Q: What does RPBE ΔSCF on r2SCAN+rVV10 geometries give for a C atom (bonded to O and W, and to Ti of the surface) of intact adsorbed W(CO)6 on bare TiN(100) (coverage 0.86 per nm²) (remark: its lab check passed, but had no case like this)?
A: The binding energy E_b of the carbon 1s level with respect to the Fermi energy after calibration to one experimental line is 284.53 eV.

Task: estimate the PBE0-D3(BJ)//ωB97X-D3(BJ) result for gaseous MoCp⁺ (triplet, cation of: (cyclopentadienyl)molybdenum).
Answer: E_el(quintet) − E_el(triplet) 0.17 eV

Q: What does GGA-PBEsol give for cerium-doped tetragonal-phase ZrO2 (P42/nmc), doping level 12.5% of cation sites (clamped to the polar phase's (001) plane at 0% biaxial strain, in its own lowest orientation, one quasi-random Zr28Ce4O64 cell) (remark: the same calculation in r2SCAN+rVV10 missed its lab check)?
A: The one third of the trace of the static dielectric tensor at fixed strain is 54.9, the out-of-plane static permittivity at fixed strain, fourfold axis in plane is 70.0, the lowest eigenvalue of the clamped static dielectric tensor is 21.8, the ε_2^S (static, ε_1^S ≤ ε_2^S ≤ ε_3^S, principal values) is 69.2 and the greatest principal value of the static relative permittivity tensor at zero strain change is 73.7.

Task: estimate the PBEsol on r2SCAN geometries result for silicon on the aluminum sublattice at an SISF on (111) in scandium trialuminide (Al3Sc) [Pm-3m] (with a shift of 1/3[-1-12]) (remark: not checked against measurements).
Answer: E_seg at the site nearest the fault plane, negative for binding -0.090 eV

Task: estimate the r2SCAN+rVV10 result for the reaction AsH3(g) + H* → AsH2* + H2(g) (exchange with a surface group; the molecule's H atom bonds to the surface group's H atom, and the rest of the molecule stays on the surface) at a surface P atom on H-covered GaP(001)-2×2 (one H on each dimer, 1.18 nm² cell) (remark: not checked against measurements).
Answer: binding energy before reaction (negative if bound) -0.27 eV, ΔE_rxn from the separated reactants to the separated products 0.43 eV, reaction energy from separated reactants to adsorbed products, before desorption 0.38 eV and desorption energy of the gaseous product 0.04 eV

Q: What does HSE06 on r2SCAN+rVV10 geometries give for Zn+Ti co-substituted rocksalt GaN (cation-site fractions: 4.17% Zn, 4.17% Ti) (stress-free, one quasi-random Ga44Zn2Ti2N48 cell) (remark: this method missed its lab check)?
A: The calculated energy band gap (counting any defect levels) is 2.0 eV.

Task: estimate the HSE06 on r2SCAN geometries result for an O atom (neighbours In at 2.10 Å (which has 6 O), In at 2.11 Å (5 O), Zn at 2.14 Å (4 O), In at 2.18 Å (4 O); 2.7 Å from the defect) at an O vacancy (charge 0; the missing O was bonded to 3 In and 1 Zn; nearest metals Zn at 1.9 Å, In at 2.0 Å, In at 2.1 Å, In at 2.3 Å and In at 3.7 Å) in amorphous mixed oxide of indium, gallium and zinc in the atomic proportions 4:1:1 (remark: such values missed their lab check; a learned potential made the glass; it may ionize in a larger cell).
Answer: ¹⁷O quadrupole coupling constant (C_Q) 4.26 MHz and EFG tensor asymmetry 0.79

Q: What does scalar-relativistic r2SCAN give for an isolated pair of neutral Y and Xe atoms (lowest electronic state found, spin-unrestricted)?
A: The net unpaired electron count at an internuclear distance of 1.4 Å is 3, the net unpaired electron count at an internuclear distance of 1.5 Å is 3, the net unpaired electron count at an internuclear distance of 1.6 Å is 1, the net unpaired electron count at an internuclear distance of 1.8 Å is 1 and the net unpaired electron count at an internuclear distance of 2 Å is 1.

Task: estimate the LAK on r2SCAN geometries result for a Zn atom (bonded to 5 O; 3.62 Å from the defect) at an O vacancy holding one H (charge +1; as H on metal; the missing O was bonded to 2 In and 1 Zn; nearest metals In at 2.1 Å, In at 2.1 Å, Zn at 2.3 Å, Ga at 2.9 Å and Zn at 3.1 Å) in amorphous InGaZnO4 (remark: such values missed their lab check; a learned potential made the glass; the structure isn't a minimum in HSE06).
Answer: ⁶⁷Zn quadrupolar coupling constant C_Q -15.4 MHz

Q: What does HSE06 on r2SCAN geometries give for a Ga atom (neighbours O at 1.90, 1.90, 1.94, 1.95 and 1.95 Å; nearest metal Ga at 2.89 Å; 4.53 Å from the defect) at an O vacancy (charge +1; the missing O was bonded to 1 In, 2 Ga and 1 Zn; nearest metals Ga at 1.7 Å, Zn at 2.0 Å, Ga at 2.3 Å, In at 2.4 Å and Ga at 3.5 Å) in amorphous mixed oxide of indium, gallium and zinc in the atomic proportions 1:4:1 (remark: not checked against measurements; a learned potential made the glass; this method's Ga and In couplings were 30 to 70% too small in two measured radicals; the isotropic part lacks core polarization; this form is never the stable one in HSE06)?
A: The ⁶⁹Ga Fermi-contact hyperfine constant is 51.5 MHz, the gallium-69 principal hyperfine value of least magnitude is 49.1 MHz, the ⁶⁹Ga hyperfine tensor eigenvalue of second-largest magnitude is 49.3 MHz and the largest-magnitude principal component of the gallium-69 hyperfine interaction is 56.2 MHz.

Task: estimate the transition-state theory with Eckart tunneling on r2SCAN-D4//ωB97X-D3(BJ) result for the gas-phase reaction Hf(CH3O)(MeCp)2(CH3) + SiH3OH → Hf(OSiH3)(CH3O)(MeCp)(CH3) + MeCpH (second reactant: a molecular model of a lone silanol, in its smallest model; surface modeled: silica; MeCpH: 1-methylcyclopentadiene) (remark: not checked against measurements).
Answer: log₁₀ of the second-order rate constant (cm³ molecule⁻¹ s⁻¹) in the infinite-pressure limit at 100 °C -20.0, log₁₀ of the second-order rate constant (cm³ molecule⁻¹ s⁻¹) in the infinite-pressure limit at 200 °C -19.1, log₁₀ of the second-order rate constant (cm³ molecule⁻¹ s⁻¹) in the infinite-pressure limit at 300 °C -18.5 and log₁₀ of the second-order rate constant (cm³ molecule⁻¹ s⁻¹) in the infinite-pressure limit at 400 °C -18.0

Q: What does LC-ωPBE-D3(BJ)/SMD//B3LYP-D4 give for Si–N bond scission in aqueous Si(NH2)3-N(CH3)2, a molecular model of SiCN, by H2O with the aid of H3PO4 (3 further explicit waters, etchant at 1 mol/L, associative path) (remark: this method missed its lab check; the change with temperature is unreliable; probably overstates the barrier, as another protonated group would leave first; ωB97M-V's Si-N barriers are far below those from measured etch rates)?
A: The log10 of the reaction rate per bond in 1/s from the Eyring equation at 80 °C with 1 M etchant is 0.4 and the log10 of the reaction rate per bond in 1/s from the Eyring equation at 160 °C with 1 M etchant is 2.9.

Q: What does r²SCAN give for an In atom (bonded to 6 O; 2.57 Å from the defect) at interstitial H (charge -1; as a hydroxyl; nearest metals Ga at 2.4 Å, In at 2.6 Å, In at 2.6 Å, Ga at 2.8 Å and In at 2.9 Å) in a-InGaO (In:Ga = 2:1) (remark: not checked against measurements; a learned potential made the glass; metals trap two of the electrons, and in HSE06 such forms are almost never as stable as charge +1; without the cell's charged background, about 0.2 eV higher per unit of positive charge; with the core hole its sign may differ)?
A: The ΔE_B(In 1s, initial state) with respect to the pristine-film In average is -0.42 eV and the initial-state In 1s core-level binding energy shift relative to the same atom in the defect-free structure is -0.27 eV.

Task: estimate the HSE06//r2SCAN+rVV10 result for hydroxylated monoclinic HfO2(001), with 7.6 bridging OH per nm², after replacing 5.7 OH per nm² by Cl (1.05 nm² cell).
Answer: change in vacuum level on surface modification, aligned to the potential in the slab interior 1.45 eV

Q: What does r2SCAN on r2SCAN+rVV10 geometries give for a C atom (bonded to O and Co; one of 2 alike) of intact adsorbed CoCp(CO)2 on amorphous Al2O3 with 7.2 OH per nm² (coverage 0.90 per nm²) (remark: one small patch, and a learned potential made the glass; the surface is metastable, as it has a lower form)?
A: The ground-state QTAIM charge of C is 0.98 e, the C Bader charge (core-hole state, incl. hole charge) is 0.42 e, the Bader electrons gained by the adsorbate upon core-hole creation (overestimates the charge transfer) is 0.08 and the max–min spread in initial-state C 1s chemical shifts among like atoms is 0.31 eV.

Task: estimate the PBE0-D3(BJ) result for the gas-phase reaction [Ag(NMe2)]2 → 2 Ag(NMe2) (remark: not checked against measurements).
Answer: Δ_dissH(298 K) 183.8 kJ/mol and entropy of reaction at 298 K and 1 bar 188 J/(mol K)

Q: What does CCSD(T)//ωB97X-D3(BJ) give for the gas-phase dissociative ionization e⁻ + TaCl2(OMe) → TaCl(OMe) + Cl⁺ + 2 e⁻ (remark: not checked against measurements; a ground state's spin is unsure)?
A: The thermochemical reaction threshold ΔE(0 K) is 17.59 eV.

Task: estimate the HSE06 ΔSCF on r2SCAN geometries result for an O atom (of a hydroxyl; neighbours In at 2.24 Å (which has 6 O), In at 2.28 Å (5 O), In at 2.29 Å (6 O); H at 0.976 Å; 0.98 Å from the defect) at interstitial H (charge -1; as a hydroxyl; nearest metals In at 2.6 Å, In at 2.7 Å, Ga at 2.8 Å, In at 2.8 Å and In at 3.0 Å) in a-InGaO (In:Ga = 1:1) (remark: a learned potential made the glass; the structure isn't a minimum in HSE06; metals trap two of the electrons, and in HSE06 such forms are almost never as stable as charge +1; includes a lasting rearrangement of the glass; without the cell's charged background, about 0.2 eV higher per unit of positive charge).
Answer: core-electron binding energy shift ΔCEBE of O 1s from the O mean in the defect-free film 1.55 eV

Task: estimate the HSE06 ΔSCF on r2SCAN+rVV10 geometries result for a C atom (bonded to 3 H and C; one of 3 alike) of gaseous isobutane (isolated molecule).
Answer: E_B(C 1s) (E_vac = 0, calibrated to one experimental line) 290.40 eV and ΔE_B(C 1s) relative to C bound to 4 H in CH4(g) -0.44 eV

Q: What does r2SCAN+rVV10 give for 1L-NbOBr2 in the NbOI2-type phase (relaxed from a polar start) (remark: not checked against measurements)?
A: The height difference h between the uppermost and lowermost atomic planes is 4.21 Å, the 2D polarisation P_∥ parallel to the layer is 130 pC/m and the effective charge per metal atom averaged over the polar displacement is 9.8 e.

Q: What does RPBE//rev-vdW-DF2 give for ZnCl* → Zn* + Cl* on Mo(110) (remark: this method puts whole depositions too far uphill)?
A: The ΔE of reaction with adsorbates at infinite separation is -0.52 eV.

Task: estimate the HSE result for P21/c ZrO2 with 12.5% of the cations replaced by Y and 6.25% by W (stress-free, one quasi-random Zr26Y4W2O64 cell) (remark: not checked against measurements).
Answer: mean optical dielectric constant 4.50

Task: estimate the transition-state theory on rev-vdW-DF2//r2SCAN+rVV10 result for H2 adsorbed on amorphous Si3N4 with 4.3 NH2 and 4.3 NH per nm², carrying the product of N-H* + Ru(C6H6)(chd) → N-Ru(C6H6)(chd·H)* (1.16 nm² cell) (remark: not checked against measurements; one patch of a glass that a learned potential made; the precursor's own reaction is doubtful; the slab has a lower form).
Answer: Arrhenius activation energy for molecular desorption (250 °C) 0.05 eV, log10 of the rate coefficient for molecular desorption in s⁻¹ at 150 °C 12.4, log10 of the rate coefficient for molecular desorption in s⁻¹ at 250 °C 12.5, log10 of the rate coefficient for molecular desorption in s⁻¹ at 350 °C 12.6 and log10 of the rate coefficient for molecular desorption in s⁻¹ at 450 °C 12.6

Task: estimate the rev-vdW-DF2//r2SCAN+rVV10 result for the removal of one surface atom as PtBr2(g) on Br adsorbed on clean Pt(111), coverage 15.0 nm⁻² (0.80 nm² cell) (remark: not checked against measurements; a rebuilt layer, which a real surface needn't reach; an upper bound).
Answer: lowest-energy removal cost among the sites examined, any ligands taken off the surface 2.40 eV